crystal  case  theory  remark  net Ru gain per ALD cycle at a substrate temperature of 100 °C [atoms/nm²]  net Ru gain per ALD cycle at a substrate temperature of 200 °C [atoms/nm²]
thermal ALD of Ru on Ru(0001) using Ru(TMM)(p-cymene) followed by N$_{2}$O  doses: 10 Pa for 2 s then 100 Pa for 10 s, with 5 s purges, cymene: p-cymene, tmm: trimethylenemethane  a mean-field microkinetic model on rev-vdW-DF2 (worse than guessing on published processes)  this model missed its lab check; the model has no sink for the precursor's carbon, so any that stays limits growth; no growth of Ru, with solid C favoured; that may be false, as this functional puts deposition too far uphill  0.00  0.00